First-principles data

At the revM06 level, C8H26Al2N4 (space group P-1, No. 2) (pressure: 3 GPa) shows a calculated direct gap Eg,dir of 7.107 eV. According to vdW-DF, C10H6O6 (space group C2/c, No. 15) has a calculated direct gap Eg,dir of 2.589 eV. According to HSE03, BaSiO3 (space group R-3m, No. 166) (-1.5% biaxial strain parallel to (0001)) has a calculated direct gap Eg,dir of 5.774 eV. According to HSE06@PBE, tetragonal MgF2 (-3% biaxial strain parallel to (001)) has a calculated direct gap Eg,dir of 9.649 eV. As measured, unstrained MgF2 (P42/mnm) has an optical gap of 11.8 eV (single crystal).